Calculated properties

[r2SCAN+rVV10] single manganese adatom at the B-type step edge, with its triangular microfacet, on magnesium (0001) (remark: this method missed its lab check on barriers): terrace hopping barrier, upper terrace = 0.019 eV, diffusion barrier for hopping along the lower step edge = 0.171 eV, activation energy for hopping down over the step edge, starting at the upper edge = 0.257 eV, Ehrlich–Schwoebel barrier for hopping (step-descent saddle energy minus terrace saddle energy) = 0.238 eV, Eex for descent of the step (from the upper edge) = 0.014 eV, ΔEES for the exchange mechanism, ETS(descent) − ETS(terrace) = -0.006 eV
[GGA-PBEsol] single Ru adatom at an A step (with a square microfacet), with Sn in every third site of its edge, of Ru(0001) (remark: the same calculation in r2SCAN+rVV10 missed its lab check on barriers; the adatom is metastable, as it's lower once it enters or rearranges the surface; a lower route may have been missed; functionals disagree on its spin; the added element's arrangement is assumed): terrace hopping barrier, upper terrace = 0.808 eV
[rev-vdW-DF2] C2 dissociation (C2* → 2 C*) on the Si termination of Mo5Si3(110): C···C distance in the TS, breaking bond = 2.25 Å, modulus of the imaginary harmonic frequency of the transition structure on a rigid slab = 291 cm⁻¹, q_Bader(ads) at the TS = -2.56 e, ZPE(TS) − ZPE(reactant state) = -0.04 eV
[r²SCAN] tetragonal barium titanate [P4mm], silver-on-titanium substitution (Ag_{Ti}) (remark: the perfect host is probably unstable at 0 K): dNN(Ag–O) at q = -3 = 2.23 Å, Δr(Ag) from the lattice site, q = -3 = 0.01 Å
[r2SCAN+rVV10 on rescaled r2SCAN geometries] hexagonal vanadium nitride [P-6m2], chlorine in an interstitial position (Cl_{i}), energetically most favorable site, Cl dislodges N and takes its place, 6 V and 9 N around Cl, host N moved off regular sites, for HCl decomposing to dissolved Cl and free H2 (remark: not checked against measurements; the lowest interstitial has a host atom off its site, which may take a high barrier to reach; in the undisturbed crystal it would dissolve less, bind to vacancies much more strongly and perhaps move faster; the small cell strains the interstitial, raising its energy): dissolution energy neglecting zero-point vibrations = 9.53 eV, solution energy including r2SCAN zero-point energy = 9.56 eV
[GGA-PBEsol] antipolar orthorhombic (Pbca) HfO2 with La on 6.25% of the cation sites and compensating vacancies on 1.56% of the O sites, clamped to the polar phase's (001) plane at +2% biaxial strain, in its own lowest orientation, one quasi-random Hf30La2O63 cell (remark: not checked against measurements): short lattice constant of the pseudocubic cell = 4.948 Å, median of the three pseudocubic lattice parameters = 5.145 Å, longest cell edge in the pseudocubic setting = 5.364 Å
[r2SCAN+rVV10] InMe3 adsorbed on α-quartz SiO2(0001) with 9.7 F per nm², coverage 0.70 per nm², intact: closest-contact distance between adsorbate In and surface F atoms not bonded to each other = 2.80 Å
[PBEsol ΔSCF on HSE06 geometries] Ge(001)–GeO2 interface, O atom (bonded to 2 Ge at 1.76 Å with an angle of 125°; 4.2 Å from the defect's centre; 5.0 Å into the amorphous GeO2 from the interface) at a Ge dangling bond (backed by three O) (charge -1; 3.4 Å into the amorphous GeO2 from the interface) in a stack (remark: atoms' shifts narrowly missed their lab check; one small model of the interface; without the defect, a final state kept from drawing electrons into an empty level): ΔBE (O 1s, same atom, with defect minus without) = -0.41 eV, contribution of initial-state effects to the oxygen 1s XPS shift compared with the same atom without the defect = -0.38 eV, final-state component of the O 1s CLS vs. the same atom in the defect-free cell = -0.03 eV